Calculated properties

FeCo2S4 [I41/amd], neutral S vacancy, 28-atom cell, from the pure elements by PET-OMat-S (machine-learned potential) -> energy of formation 2.35 eV
tetragonal Fe₄Pt₃Ni [P4/mmm, no. 123], (110) surface plane, 7.5 Å thin film by HSE06 (remark: doubtful: the cells may be in different spin or electronic states, so their differences needn't come from the stated change) -> vacuum work function 4.67 eV
tetragonal NbRu₅NiAl₅ [I4̄m2, no. 119] by r²SCAN+SOC -> density of states within about 0.4 eV of the Fermi energy 0.425 states/eV per atom
tetragonal Na₂ZnSnS₄ [I4̄2m, no. 121] by HSEsol (remark: doubtful) -> direction-averaged hole mass mh (harmonic mean) 1.517 m₀
monoclinic Ag₂CdSnTe₃Se [Cm, no. 8] by HSE06 -> volume per atom 32.5 Å³ per atom
tetragonal RhGa₄ [P4̄2₁c, no. 114], (001) surface plane, 13.0 Å thin film by PBEsol -> vacuum work function 4.50 eV
cubic NiCr₂S₄ [Fd3̄m, no. 227], neutral native nickel interstitial, 28 atoms/cell by OFR2 (remark: doubtful) -> density of states within about 0.4 eV of the Fermi energy 0.543 states/eV per atom, spin polarization P close to the Fermi level 25.54 %, total spin moment ms of the cell 12.15 μB, highest spin magnetic moment among all atomic sites 2.732 μB
orthorhombic TlMnCl₃ [Pnma, no. 62], (010) surface plane, 7.5 Å thin film by PBEsol -> surface energy per unit area 0.18 J/m^2
cubic ordered Pd₃Al₀.₅In₀.₅ [Fm3̄m, no. 225] by PBEsol -> density of states within about 0.4 eV of the Fermi energy 0.758 states/eV per atom, Hill-averaged shear modulus GH 53.57 GPa, VRH-averaged elastic modulus E 146.3 GPa, elastic stiffness constant C11 217.6 GPa, elastic stiffness constant C12 163.8 GPa, elastic stiffness constant C44 84.68 GPa
orthorhombic Ba₂Pd₄SnSb₃ [C222, no. 21], palladium-site nickel (site 2 of 3), site fraction 1/12 by HSEsol -> density of states within about 0.4 eV of the Fermi energy 0.416 states/eV per atom
hexagonal CsVI₃ [P6₃/mmc, no. 194], (101̄0) surface plane, 6.9 Å thin film by HSE12 (remark: not the ground state) -> magnetic moment 0.60 μB/atom
As4S3O [P1] by rVV10 -> Hill-averaged shear modulus GH 12.14 GPa, VRH-averaged elastic modulus E 31.30 GPa, highest Γ-point phonon frequency of the simulation cell 468.9 1/cm, isotropic Poisson ratio (VRH) 0.290
tetragonal Ca₂Pt₃PdAl₄ [P4̄m2, no. 115] by r2SCAN -> density of states within about 0.4 eV of the Fermi energy 0.450 states/eV per atom
rhombohedral IrCo₂Ag [R3̄m, no. 166] by PBEsol -> a-axis lattice constant 2.656 Å, lattice constant c 51.26 Å
monoclinic Mg₅Ga₂ [C2/c, no. 15], gallium-site cadmium, site fraction 1/8 by r2SCAN -> substitution energy E_sub 0.36 eV
orthorhombic Ba₂Sr₃Pd [Immm, no. 71], (010) surface plane, 11.9 Å thin film by HSE12 (remark: doubtful: it includes the strain energy of another functional's geometry) -> surface energy per unit area 0.35 J/m^2
orthorhombic La₄Pt₃Au [Pmm2, no. 25], neutral native gold interstitial, 32 atoms/cell by r²SCAN+SOC -> density of states within about 0.4 eV of the Fermi energy 0.672 states/eV per atom
monoclinic Rb₂ThPbS₄ [P2/m, no. 10], neutral lead-on-thorium antisite defect, supercell size: 32 atoms, reference: pure elements by PBEsol (remark: doubtful) -> energy of formation 6.33 eV
trigonal Au₂Zn₃ [P3̄m1, no. 164], (112̄0) surface plane, 8.6 Å thin film by HSE06 (remark: doubtful) -> density of states within about 0.2 eV of the Fermi energy 0.262 states/eV per atom
trigonal Ba₂MgF₆ [P3̄m1, no. 164], fluorine-site oxygen, site fraction 1/18 by TASK -> calculated max. energy gap near EF 5.630 eV, calculated highest occupied to lowest unoccupied eigenvalue gap 2.429 eV
monoclinic KI₂ [C2/m, no. 12] by r2SCAN -> ΔHf -1.27 eV atom⁻¹
monoclinic Na₂TlInS₄ [P2/m, no. 10] by HSE06 -> calculated max. energy gap near EF 1.517 eV, calculated highest occupied to lowest unoccupied eigenvalue gap 1.517 eV
tetragonal AcOCl [P4/nmm, no. 129] by PBEsol -> highest Γ-point phonon frequency of the simulation cell 490.2 1/cm
monoclinic Sc₄CNSe₂ [P2/m, no. 10], neutral scandium vacancy (next to 2 C and 1 N), supercell size: 32 atoms, reference: pure elements by LDA (remark: doubtful: it includes the strain energy of another functional's geometry) -> energy of formation 4.89 eV